Calculated properties

According to r²SCAN, tetragonal CrH2 in I4/mmm, tetragonal has an average self-force constant of Cr of 143 N/m and an average self-force constant of H of 65 N/m.